{"compound": "ordered ZnS0.75Te0.25", "space_group": "Amm2", "method": "PBEsol", "calculated lowest direct band-gap energy E_dir [eV]": 0.652}
{"compound": "HgB2C8N8", "space_group": "P-3m1", "method": "rev-vdW-DF2", "calculated lowest direct band-gap energy E_dir [eV]": 4.647}